[transition-state theory on optB88-vdW//r2SCAN+rVV10] a-SiO₂ slab with 4.1 surface OH per nm², tricarbonyl(trimethylenemethane)ruthenium adsorbed on a full inhibitor layer of CF3COOH (bound by CF3COOH + OH* → C2O2F3* + H2O; 3.4 per nm²), less one molecule per cell,, 1.45 nm² cell (remark: not checked against measurements; one patch of a glass that a learned potential made; the slab has a lower form; with estimated vibrations): Arrhenius E_des for intact molecular desorption at 250 °C = 0.69 eV, log10 of the molecular desorption rate constant in s⁻¹ at 150 °C = 9.3, log10 of the molecular desorption rate constant in s⁻¹ at 250 °C = 10.9, log10 of the molecular desorption rate constant in s⁻¹ at 350 °C = 12.0